Simulation summary

Ta3W4GeSi13 in C2 / r2SCAN+rVV10 / energy of formation -0.32 eV/atom